First-principles data

formula & space group & system & functional & remark & result \\
\hline
AlN(10-10), with one NH2 on each top Al and one H on each top N & - & C atom (in C3H9AlNO; bonded to H, O and 2 C) of the adsorbed product of the step N-AlMe(OiPr)* + NH3 → N-Al(NH2)(OiPr)* + CH4 (earlier: AlMe2(OiPr) monomer binds at N-H and loses Me as CH4), coverage 1.08 per nm² & PBEsol ΔSCF on r2SCAN+rVV10 geometries & not checked against measurements; the product may have lower forms & C 1s BE shift from gas-phase DMAI (reference atom: C bonded to H, O and 2 C) -1.03 eV \\
C & Fd$\bar{3}$m & antimony at a substitutional site, charge +1, atom: C with 3 C at 1.51 Å and 1 Sb at 1.87 Å, 1.9 Å from the defect & r2SCAN ΔSCF & such values missed their lab check & ΔBE(C 1s) vs. defect-free bulk 0.18 eV; initial-state component of the carbon 1s XPS chemical shift, referenced to the defect-free host 0.39 eV; final-state relaxation contribution to the C 1s BE shift from the perfect-lattice value -0.21 eV \\
bare Mo(110) & - & C atom (in CH3; bonded to 3 H, and to 3 Mo of the surface) of reacted HfCp2Me2 (split into C11H13Hf (on Mo) and CH3 (on Mo)), coverage 0.89 per nm² & PBEsol ΔSCF on r2SCAN+rVV10 geometries & not checked against measurements; other products may be lower & core-level C 1s binding-energy shift (relative to C bonded to 3 H and Hf in gaseous HfCp2Me2, after adding the adsorbate-free surface's work function) 0.57 eV \\
hydroxylated wurtzite ZnO(0001), with 5.6 bridging OH per nm² & - & C atom (in C4H10Ga; bonded to 3 H and C; one of 2 alike) of the adsorbed product of the step O-H* + GaEt3 → O-GaEt2* + C2H6, coverage 0.92 per nm² & HSE06 ΔSCF on r2SCAN+rVV10 geometries & not checked against measurements; the slab has an unscreened polarization field; the product may have lower forms & shift in carbon 1s binding energy from that of carbon bonded to 3 H and one C in gaseous triethylgallium (TEG) -2.23 eV \\